r2SCAN shifted to the HSE06 gap gives TmBa$_2$O$_3$Cl (space group P4/nmm, no. 129) a static refractive index n(0) of 1.87, an ε$_∞$ of 3.50, a 589 nm refractive index of 1.90, an optical birefringence (λ → ∞) of 0.034, an optical birefringence at 589 nm of 0.036 and a constringence of 43.
r2SCAN+U shifted to the HSE06 gap gives VP$_2$O$_7$ (space group C2/c, no. 15) a static refractive index n(0) of 1.70, an ε$_∞$ of 2.91, a 589 nm refractive index of 1.73, an optical birefringence (λ → ∞) of 0.175, an optical birefringence at 589 nm of 0.188 and a constringence of 50.
r2SCAN+rVV10 shifted to the HSE06 gap predicts that IO$_2$ (space group P2$_1$/c, no. 14) has a static refractive index n(0) of 2.30, an ε$_∞$ of 5.27, a 589 nm refractive index of 2.42, an optical birefringence (λ → ∞) of 0.314, an optical birefringence at 589 nm of 0.373 and an E$_{onset}$ (direct absorption, α = 1/μm) of 3.00 eV.
r2SCAN shifted to the HSE06 gap predicts that Al2O3 (space group P1) has a static refractive index n(0) of 1.66, an ε$_∞$ of 2.75, a 589 nm refractive index of 1.67, an optical birefringence (λ → ∞) of 0.009, an optical birefringence at 589 nm of 0.009 and a constringence of 80. When Al2O3 (R-3c) is measured, the electronic permittivity is 3.1 (single crystal, 300 K). When Al2O3 (phase not stated) is measured, the size of the birefringence is 0.008. When Al2O3 (ruby, R-3c) is measured, the refractive index is 1.77 (ruby).
r2SCAN+rVV10 shifted to the HSE06 gap gives SnU$_2$Ba$_3$S$_9$ (space group P$\bar{3}$m1, no. 164) a static refractive index n(0) of 3.45, an ε$_∞$ of 11.9, a 589 nm refractive index of 1.94, an optical birefringence (λ → ∞) of 0.383, an optical birefringence at 589 nm of 0.193 and an E$_{onset}$ (direct absorption, α = 1/μm) of 1.24 eV.
r2SCAN+U shifted to the HSE06 gap predicts that Fr2RbFeF6 (space group Fm-3m) has a static refractive index n(0) of 1.55, an ε$_∞$ of 2.39, a 589 nm refractive index of 1.56, a constringence of 68, an E$_{onset}$ (direct absorption, α = 1/μm) of 6.39 eV and a computed absorption onset energy minus bandgap of 1.12 eV.
r2SCAN shifted to the HSE06 gap gives Sn$_2$PdNiTi$_2$ (space group Pm, no. 6) a static refractive index n(0) of 4.67, an ε$_∞$ of 21.8, a 589 nm refractive index of 4.81, an optical birefringence (λ → ∞) of 0.063, an optical birefringence at 589 nm of 0.222 and an E$_{onset}$ (direct absorption, α = 1/μm) of 1.16 eV.
r2SCAN shifted to the HSE06 gap predicts that RbVO$_6$S (space group P2$_1$2$_1$2$_1$, no. 19) has a static refractive index n(0) of 1.81, an ε$_∞$ of 3.27, a 589 nm refractive index of 1.87, an optical birefringence (λ → ∞) of 0.080, an optical birefringence at 589 nm of 0.115 and a constringence of 17.
r2SCAN shifted to the HSE06 gap predicts that Ba4GaSbO8 (space group Cmmm) has a static refractive index n(0) of 1.95, an ε$_∞$ of 3.82, a 589 nm refractive index of 1.99, an optical birefringence (λ → ∞) of 0.028, an optical birefringence at 589 nm of 0.031 and a constringence of 37.
r2SCAN+U shifted to the HSE06 gap predicts that AlMnO$_3$ (space group P$\bar{1}$, no. 2) has a static refractive index n(0) of 2.03, an ε$_∞$ of 4.11, a 589 nm refractive index of 2.09, an optical birefringence (λ → ∞) of 0.292, an optical birefringence at 589 nm of 0.335 and a constringence of 21.
r2SCAN+rVV10 shifted to the HSE06 gap predicts that ThAgFrS$_3$ (space group Cmcm, no. 63) has a static refractive index n(0) of 2.30, an ε$_∞$ of 5.28, a 589 nm refractive index of 2.42, an optical birefringence (λ → ∞) of 0.160, an optical birefringence at 589 nm of 0.199 and a constringence of 14.
r2SCAN shifted to the HSE06 gap predicts that TaInCaO$_5$ (space group C2/c, no. 15) has a static refractive index n(0) of 1.90, an ε$_∞$ of 3.61, a 589 nm refractive index of 1.94, an optical birefringence (λ → ∞) of 0.029, an optical birefringence at 589 nm of 0.032 and a constringence of 31.